{"formula": "fluorinated bixbyite Y2O3(111), with 3.1 bridging F per nm²", "case": "Cl atom (in ClMoO2; bonded to Mo) of reacted MoO2Cl2 (split into ClMoO2 (on O and Y) and Cl (on Y)), coverage 0.52 per nm²", "xc": "HSE06 ΔSCF on r²SCAN+rVV10 geometries", "remark": "its lab check passed, but had no case like this; other products may be lower", "Cl 2p3/2 BE (vs. E_vac of the adsorbate-free surface, one-point calibration to experiment) [eV]": 204.96}